Computed values

Task: estimate the r²SCAN result for CoVNb (space group Imma).
Answer: E_f -0.1 eV atom⁻¹

Q: What does r2SCAN+U+rVV10 give for Mn₂Tl₃Cl₂F₅ (space group I4/mmm)?
A: The energy above hull (E_hull) is 17 meV/atom, the ρ is 6.64 g/cm3 and the formation energy with SOC is -2.130 eV atom⁻¹.